First-principles data

ordered GeSe0.5S0.5 (space group #26)
functional: DFT-r2SCAN
formation energy: -0.22 eV/atom